Within HSE06 with spin-orbit coupling where it matters, over all directions, InSbS3 (Pnma, #62) (carriers: electrons) is found to have an electron effective mass of 0.57 mₑ.